Simulation summary

crystal, symmetry, case, method, remark, log₁₀ of the lithium self-diffusion coefficient (or its upper limit) from molecular dynamics with a DFT-corrected interatomic potential at 1000 K with 4% of Li sites vacant [cm²/s]
LiCrSiO4, "P4_122, no. 91", "element: Li, temperature: 1000, vacancies: 4", "PET-OMat corrected by r2SCAN+U, by classical dynamics", perhaps an upper limit, -6.29